Simulation summary

Calculations on ordered Mg0.25Cd0.75F2 [Immm] with LDA yield a formation enthalpy of -2.56 eV atom⁻¹.

Calculations on HfTiN [P4/nmm] with r2SCAN yield a formation enthalpy of -1.34 eV atom⁻¹.

Calculations on RuIrGa2 intermetallic [P4/mmm] with LAK yield a formation enthalpy of -0.48 eV atom⁻¹.

With r2SCAN+D4, we obtain for AgSe2O5 [C2/c] a formation enthalpy of -0.65 eV atom⁻¹.

With r2SCAN+SOC, we obtain for Sc2PdAg intermetallic [P4/mmm] a formation enthalpy of -0.60 eV atom⁻¹.

Calculations on B4N3P [Cm] with PBEsol yield a formation enthalpy of -0.71 eV atom⁻¹.

With MACE-MPA-0 (machine-learned potential), we obtain for TlZnAs3O6 [R3] a formation enthalpy of -1.26 eV atom⁻¹.

With revTPSS, we obtain for the titanium ruthenium iron germanide TiRuFeGe [F-43m] a formation enthalpy of -0.65 eV atom⁻¹.

Calculations on Sn3Ge3SeSTe4 [Cm] with optPBE-vdW yield a formation enthalpy of -0.26 eV atom⁻¹.

Calculations on Sc2HfIr2 intermetallic [P-3m1] with PBEsol yield a formation enthalpy of -0.82 eV atom⁻¹.

Calculations on ZrFe4Pd intermetallic [F-43m] with r2SCAN+rVV10 yield a formation enthalpy of -0.17 eV atom⁻¹.

Calculations on MgHfIrIn intermetallic [F-43m] with PBEsol+D3(BJ)-ATM yield a formation enthalpy of -0.49 eV atom⁻¹.

Calculations on TaNb6Ag intermetallic [Pm-3] with MACE-MPA-0 (machine-learned potential) yield a formation enthalpy of 0.10 eV atom⁻¹.

With HSE06+D3(BJ), we obtain for HfPtS2Se2 [P3m1] (remark: doubtful: it includes the strain energy of another functional's geometry) a formation enthalpy of -1.07 eV atom⁻¹.

Calculations on ScAsO4 [Cmmm] with PBEsol yield a formation enthalpy of -2.21 eV atom⁻¹.

With TM, we obtain for Zr3Sc3Ru2Rh4 intermetallic [I4/mmm] a formation enthalpy of -0.81 eV atom⁻¹.

Calculations on the manganese indium gallium carbide Mn6InGaC2 [Fm-3m] with PBEsol yield a formation enthalpy of -0.10 eV atom⁻¹.

Calculations on La3CaMg2 [P4/mmm] with HSE06 (remark: doubtful: it includes the strain energy of another functional's geometry) yield a formation enthalpy of -0.10 eV atom⁻¹.

Calculations on the zirconium selenide ZrSe [P63/mmc] with r2SCAN yield a formation enthalpy of -1.46 eV atom⁻¹.

Calculations on Ta2GeSi3 [P4mm] with LDA yield a formation enthalpy of -0.42 eV atom⁻¹.

Calculations on ZnCd5S2Te4 [P3m1] with PET-MAD-S 1.6 (machine-learned potential) yield a formation enthalpy of -0.63 eV atom⁻¹.

Calculations on Bi3In3Cd3SeS2 [Cm] with PBEsol yield a formation enthalpy of -0.20 eV atom⁻¹.

Calculations on AuZn intermetallic [I41/amd] with LDA yield a formation enthalpy of -0.24 eV atom⁻¹. As measured, AuZn (Pm-3m) has a formation enthalpy of -46.1 kJ/mol (298 K).

With r2SCAN+D3(BJ), we obtain for the potassium lead fluoride KPbF3 [Pmmn] (remark: doubtful: it includes the strain energy of another functional's geometry) a formation enthalpy of -2.67 eV atom⁻¹.